First-principles data

- a 5-layer stack of BN in Ab Ba Cb Ba Ab stacking, sites lettered from the bottom, anions in capitals: rev-vdW-DF2 with spin-orbit coupling (remark: not checked against measurements) ΔV (electrostatic potential averaged over atomic sites, layer 2 − layer 1, counted from the bottom) 24.2 mV, ΔV (electrostatic potential averaged over atomic sites, layer 3 − layer 2, counted from the bottom) -132.9 mV, ΔV (electrostatic potential averaged over atomic sites, layer 4 − layer 3, counted from the bottom) 132.9 mV, ΔV (electrostatic potential averaged over atomic sites, layer 5 − layer 4, counted from the bottom) -24.2 mV
- AbA/BcB/CaC/AcA-stacked 4-layer WS$_{2}$, sites lettered from the bottom, anions in capitals: optB86b-vdW (remark: not checked against measurements) ΔV (electrostatic potential averaged over atomic sites, layer 2 − layer 1, counted from the bottom) -49.7 mV, ΔV (electrostatic potential averaged over atomic sites, layer 3 − layer 2, counted from the bottom) -58.0 mV, ΔV (electrostatic potential averaged over atomic sites, layer 4 − layer 3, counted from the bottom) -8.0 mV
- few-layer WSe$_{2}$ (5 layers, AbA BaB AcA BaB AbA stacking order), sites lettered from the bottom, anions in capitals: LDA (remark: not checked against measurements) ΔV (electrostatic potential averaged over atomic sites, layer 2 − layer 1, counted from the bottom) 12.1 mV, ΔV (electrostatic potential averaged over atomic sites, layer 3 − layer 2, counted from the bottom) -61.7 mV, ΔV (electrostatic potential averaged over atomic sites, layer 4 − layer 3, counted from the bottom) 61.7 mV, ΔV (electrostatic potential averaged over atomic sites, layer 5 − layer 4, counted from the bottom) -12.1 mV
- 4-monolayer MoS$_{2}$ film with an AbA BaB AcA CaC layer arrangement, sites lettered from the bottom, anions in capitals: optB86b-vdW (remark: not checked against measurements) ΔV (electrostatic potential averaged over atomic sites, layer 2 − layer 1, counted from the bottom) 7.8 mV, ΔV (electrostatic potential averaged over atomic sites, layer 3 − layer 2, counted from the bottom) -57.9 mV, ΔV (electrostatic potential averaged over atomic sites, layer 4 − layer 3, counted from the bottom) -9.1 mV